{"compound": "InGaZnO4 (amorphous, quench rate = 270 K/ps)", "system": "O atom (bonded to 1 In, 2 Ga and 1 Zn; 2.96 Å from the defect) at interstitial H (charge -1; as H on metal; nearest metals Zn at 1.7 Å, In at 2.0 Å, Zn at 2.1 Å, Ga at 2.7 Å and Ga at 3.4 Å)", "method": "r2SCAN meta-GGA", "remark": "not checked against measurements; a learned potential made the glass; usually not the lowest form at this charge; without the cell's charged background, about 0.2 eV higher per unit of positive charge; with the core hole its sign may differ", "initial-state O 1s core-level shift (CLS) from the mean O binding energy in the defect-free film [eV]": 0.23, "initial-state contribution to the O 1s binding energy shift, referenced to the same atom with no defect present [eV]": 0.02}